Simulation summary

Crystal; Space group; Method; Result
BeZnSi₂P₄; I4̄, #82; r2SCAN; net magnetization 0.00 μB/atom
SrCoSi; P4/nmm; r²SCAN+rVV10; "mass per unit volume 4.30 g/cc; energy relative to competing phases -4 meV/atom; cohesion energy 4.34 eV atom⁻¹; DOS(EF) 0.47 per eV per atom"